Calculated properties

rev-vdW-DF2 run on the reaction CH3CH(CH3)OH* → CH3C(CH3)OH* + H* on Ir(111) precovered with 1.9 (MeCp) per nm², 1.61 nm² cell finished: C-H distance in the transition state (breaking bond) = 1.63 Å, magnitude of the transition state's imaginary frequency (rigid slab) = 786 cm-1, net Bader charge on the adsorbate in the transition state = 0.06 e, zero-point correction to the forward barrier = -0.18 eV
rev-vdW-DF2 run on elementary step (CH3)3CNH2* → CH3C(CH2)(CH3)NH2* + H* on O-covered Mo(110) with 10.7 preadsorbed O atoms per nm², 1.12 nm² surface supercell (remark: the layer has a lower arrangement that the search missed; the layer rearranges into a higher form than its reference, and a lower one may exist) finished: C-H distance in the transition state (breaking bond) = 1.61 Å, magnitude of the transition state's imaginary frequency (rigid slab) = 878 cm-1, net Bader charge on the adsorbate in the transition state = -0.22 e, zero-point correction to the forward barrier = -0.17 eV